Q: What does DFT-r2SCAN give for Ni<sub>2</sub>Ir<sub>4</sub>W<sub>3</sub>Mo<sub>3</sub> [Imm2, orthorhombic]?
A: The theoretical energy band gap is 0.00 eV.

Q: What does DFT (LDA) give for a 2D form of thallium monofluoride [Pbcm, orthorhombic] (N = 2 layers)?
A: The theoretical lowest direct bandgap is 3.104 eV.

Task: estimate the r2SCAN+SOC result for a neutral Mo-on-W antisite in WMo3 [Pm-3n] (32-atom cell, W-rich) (remark: doubtful: it includes the strain energy of another functional's geometry).
Answer: E<sub>f</sub> -0.11 eV

Q: What does HISS+SOC give for a 2D form of ScSbSeTe<sub>2</sub> [C2/m, monoclinic] (1-layer slab)?
A: The EA is 3.96 eV.